When Ti5Ga2P2 (Cmce) is calculated with r2SCAN, the N(E_F) is 0.81 per eV per atom.